{"formula": "trigonal Be₃Zn₃S₅Se", "sg": "P3m1", "xc": "AK13", "calculated direct gap Eg,dir [eV]": 3.685}
{"formula": "tetragonal ordered Cd₀.₄Zn₀.₆Te", "sg": "I-4m2", "experiment": "Cd0.4Zn0.6Te (alloy, zincblende, F-43m): optical gap 1.7 eV (film, direct, thermally evaporated, annealed at 400 C in Ar, UV-VIS-NIR spectroscopy)", "xc": "LMBJ", "calculated direct gap Eg,dir [eV]": 2.041}